Calculated properties

When an O atom (bonded to 3 Ga at 1.84 to 1.89 Å) in amorphous indium gallium zinc oxide with an atomic ratio of In:Ga:Zn = 1:4:1 (pristine structure from quench run 3) is calculated with r²SCAN with semicore states (remark: such values missed their lab check; a learned potential made the glass), the quadrupole coupling C_Q of ¹⁷O is 5.81 MHz. We ran HSE06 on r²SCAN geometries on an O atom (bonded to 3 Ga; 2.72 Å from the defect) at an O vacancy holding one H (charge +1; as H on metal; the missing O was bonded to 1 In and 2 Ga; nearest metals Ga at 1.7 Å, In at 2.2 Å, Ga at 2.8 Å, Ga at 3.0 Å and Ga at 3.3 Å) in indium gallium oxide (amorphous, 1 In per 5 Ga) (remark: such values missed their lab check; a learned potential made the glass; includes a lasting rearrangement of the glass) and found that its quadrupole coupling C_Q of ¹⁷O is 5.48 MHz. We ran LAK on r²SCAN geometries on an O atom (bonded to 2 In and 1 Ga at 1.78 to 2.18 Å) in amorphous In-Ga-Zn oxide (In:Ga:Zn = 2:3:1) (defect-free, quenched sample 5) (remark: such values missed their lab check; a learned potential made the glass) and found that its quadrupole coupling C_Q of ¹⁷O is 4.88 MHz. When an O atom (bonded to 3 Ga; 3.56 Å from the defect) at an O vacancy holding one H (charge +1; as H on metal; the missing O was bonded to 3 Ga; nearest metals Ga at 1.8 Å, Ga at 2.1 Å, Ga at 2.9 Å, Ga at 3.1 Å and Ga at 3.7 Å) in gallium zinc oxide (amorphous, 5 Ga per 1 Zn) is calculated with LAK on r²SCAN geometries (remark: such values missed their lab check; a learned potential made the glass; includes a lasting rearrangement of the glass), the quadrupole coupling C_Q of ¹⁷O is 5.51 MHz. We ran r²SCAN with semicore states on an O atom (bonded to 1 In, 1 Ga and 1 Zn at 1.84 to 2.09 Å) in amorphous indium gallium zinc oxide with an atomic ratio of In:Ga:Zn = 3:2:1 (pristine structure from quench run 4) (remark: such values missed their lab check; a learned potential made the glass; the sign means little, as η is near 1) and found that its quadrupole coupling C_Q of ¹⁷O is 5.21 MHz. When an O atom (bonded to 3 In and 1 Ga at 2.09 to 2.40 Å) in amorphous In-Ga oxide (In:Ga = 1:2) (defect-free, quenched sample 7) is calculated with LAK on r²SCAN geometries (remark: such values missed their lab check; a learned potential made the glass), the quadrupole coupling C_Q of ¹⁷O is 3.43 MHz.